* Si(110) with one chemisorbed hydrogen atom on every atop site, recoil ejection of H from the surface, kicked atom H, the highest in the slab, with 1 H-Si bond to the surface, launched at 25° to the outward surface normal, azimuth random among open directions, cell area 1.25 nm², 0 K: r2SCAN+rVV10 on r2SCAN geometries (remark: the same calculation in r2SCAN missed its lab check on differences between elements' cohesive energies) unrelaxed binding energy of H (cost of removal as a neutral atom, all atoms fixed) 3.50 eV